SrMg5Pd2 (Immm, #71), (010) face, 8.2 Å thick
functional: SevenNet-0 (machine-learned potential)
surface energy: 0.52 J/m²

Pd2Te3 (R-3c, #167), (10-11) face, 5.8 Å thick
functional: HISS
density of states within about 0.2 eV of the Fermi level: 0.417 states/eV per atom